Simulation summary

zinc-blende CdTe [F-43m, no. 216] by DFT-PBE → E − EWZ -4.13 meV atom⁻¹
indium scandium nitride (In2ScN3) [P-3m1, no. 164] by DFT-PBE (remark: doubtful) → total (electronic + ionic) dielectric constant 46
lanthanum aluminum germanide (LaAlGe) [I41md, no. 109], (001) in-plane biaxial strain of +1.2% by revPBE (remark: doubtful) → electronic density of states near the Fermi level (within about 0.2 eV) 0.274 states/eV per atom
B1 NaF, uniaxial strain ∥ [111]: +2%, transverse dimensions constant by PBE+D3 → E(ε) − E(0) 1.056 meV atom⁻¹, applied uniaxial stress (σ > 0 for tension) 1.376 GPa
TiTaCu2 intermetallic [P-6m2, no. 187] by r2SCAN+SOC → E_f 0.2 eV per atom
tantalum molybdenum nitride (TaMoN2) [P-6m2, no. 187] by DFT-PBEsol → crystallographic density Dx 12.31 g/cm^3, mean nearest-neighbour distance 2.191 Å, lattice parameter a 2.891 Å, unit cell dimension c 5.683 Å, ⟨dNN⟩ (Mo site, 6-fold coordination) 2.190 Å
2H-SiC [P63mc] by DFT-PBEsol → bulk modulus B0 222 GPa; vs experiment: SiC (β, F-43m): bulk modulus 220 GPa
RuNbN [P4/nmm] by DFT-r2SCAN → c-axis resistivity–mean free path product 29.02 10⁻¹⁶ Ω m²